Calculations on bis(ethylcyclopentadienyl)ruthenium adsorbed on a full inhibitor layer of acetylacetone (enol) (bound by Hacac → C5H7O2* + H*; 0.7 per nm²) on amorphous SiO2 with 4.1 OH/nm² (1.45 nm² surface unit cell) with transition-state theory on optB88-vdW//r²SCAN+rVV10 (remark: not checked against measurements; one patch of a glass that a learned potential made; the slab has a lower form; with estimated vibrations) yield an activation energy of non-dissociative desorption at 250 °C (Arrhenius) of 1.24 eV, a log10 of the molecular desorption rate constant in s⁻¹ at 150 °C of 3.5, a log10 of the molecular desorption rate constant in s⁻¹ at 250 °C of 6.3 and a log10 of the molecular desorption rate constant in s⁻¹ at 350 °C of 8.2.